SrY4Si3O13 in P63; DFT-r2SCAN (remark: has imaginary modes); ion-clamped dielectric constant: 3.39; optical index n: 1.84; n_max − n_min: 0.016; below-bandgap Fresnel reflectance: 0.087; high-frequency polarizability α_∞: 27.7 Å³ per formula unit; largest ω_LO among the polar modes: 1017 1/cm
Ag2GeO3 in Cmc21, holes; r2SCAN + SOC (remark: The undoped crystal's own electrons and holes change the coefficient by 10 μV/K or more up to 10¹⁸ per cm³ at 300 K, up to 10²⁰ at 600 K and up to 10²⁰ at 900 K, and the second set's often at heavier doping and lower temperature too. Those values, of which some even have their sign reversed, hang on the gap, and on giving electrons and holes the same relaxation time. r2SCAN usually makes a gap too narrow. HSE06 gives these bands a gap of 1.18 eV); Seebeck coefficient S at T = 300 K and doping concentration 1e+18 cm⁻³: 207 μV/K; Seebeck coefficient S at T = 300 K and doping concentration 1e+19 cm⁻³: 421 μV/K; Seebeck coefficient S at T = 300 K and doping concentration 1e+20 cm⁻³: 239 μV/K; Seebeck coefficient S at T = 300 K and doping concentration 1e+21 cm⁻³: 105 μV/K
CmHCl2 in No. 160, temp. 600 K; r2SCAN+rVV10; third-order anharmonic force in classically sampled thermal configurations as a percent of the harmonic force: 25; percentage contribution of four-phonon processes to the scattering of heat-carrying phonons: 10; 100 × κ_C/(κ_P + κ_C): 2
Cu2ZnSiSe2S2 in No. 5; DFT-r2SCAN; highest linear electro-optical (Pockels) coefficient: 1.33 pm/V; largest EO figure of merit n³r: 27.8 pm/V; highest n³r normalized by the relative permittivity in the field direction: 2.77 pm/V
CdIn4As4Se in R3m, holes; HSE06 + SOC; Seebeck coefficient S at T = 900 K and doping concentration 1e+18 cm⁻³: -129 μV/K; Seebeck coefficient S at T = 900 K and doping concentration 1e+19 cm⁻³: 294 μV/K; Seebeck coefficient S at T = 900 K and doping concentration 1e+20 cm⁻³: 197 μV/K; Seebeck coefficient S at T = 900 K and doping concentration 1e+21 cm⁻³: 93 μV/K
Be2Si2AsP3 in C2; DFT-r2SCAN; main Raman peak position: 315 1/cm; area percentage of the strongest Raman peak: 19; absolute Raman scattering efficiency of the strongest line: 960 ×10⁻⁹ per cm per sr; combined scattering efficiency of all Raman-active modes: 5100 ×10⁻⁹ per cm per sr; average electronic contribution to the dielectric constant: 8.94
delta-TaNi3, temp. 300 K; DFT-r2SCAN; third-order anharmonic force in classically sampled thermal configurations as a percent of the harmonic force: 14; percentage contribution of four-phonon processes to the scattering of heat-carrying phonons: 4; 100 × κ_C/(κ_P + κ_C): 2
NdP5 in No. 11; DFT-r2SCAN; mean vibrational frequency: 265 1/cm; Debye temperature Θ_D based on the mean phonon frequency ⟨ω⟩: 509 K; largest phonon band gap: 77 1/cm; zero-point energy (ZPE): 49.4 meV per atom; constant-volume specific heat (Cv, 298 K): 0.426 J/g·K
Bi2MgO4 in No. 12, electrons in the conduction band; HSE06 + SOC; maximum power factor divided by relaxation time at 300 K: 4.0 ×10¹⁰ W/(m K² s); maximum power factor divided by relaxation time at 600 K: 13 ×10¹⁰ W/(m K² s); maximum power factor divided by relaxation time at 900 K: 27 ×10¹⁰ W/(m K² s)
chalcopyrite CuBSe2 in No. 122; DFT-r2SCAN; gravimetric heat capacity (T = 300 K): 0.372 J/g·K
ordered Mg0.5Cd0.5Te in No. 156; HSE06 + SOC; intrinsic Seebeck coefficient along the a axis at 900 K: -614 μV/K; Seebeck tensor component S_cc at 900 K without doping: -172 μV/K
NiAs-type chromium monoantimonide; DFT-r2SCAN; rms vibrational amplitude of chromium along a single axis at T = 0 K: 0.043 angstrom; rms vibrational amplitude of antimony along a single axis at T = 0 K: 0.036 angstrom
MnAsO4 (manganese(III) arsenate) in No. 14; DFT-HSE06; ion-clamped dielectric constant: 3.82; optical index n: 1.95; n_max − n_min: 0.115; below-bandgap Fresnel reflectance: 0.104; high-frequency polarizability α_∞: 8.35 Å³ per formula unit
ErOF in R-3m, at 300 K; DFT-r2SCAN; lattice thermal conductivity along the a axis: 7.2 W m-1 K-1; lattice thermal conductivity along the b axis: 7.2 W m-1 K-1; κ_L along c: 5.0 W m-1 K-1
Ga2Al2As2O9 in No. 55; DFT-r2SCAN; rms vibrational amplitude of gallium along a single axis at T = 0 K: 0.036 angstrom; rms vibrational amplitude of aluminum along a single axis at T = 0 K: 0.043 angstrom; rms vibrational amplitude of arsenic along a single axis at T = 0 K: 0.036 angstrom; rms vibrational amplitude of oxygen along a single axis at T = 0 K: 0.056 angstrom
HfP2O6F2 in P-3m1; r2SCAN+rVV10 (remark: without LO-TO splitting); maximum zone-center phonon frequency (no LO-TO splitting): 1165 1/cm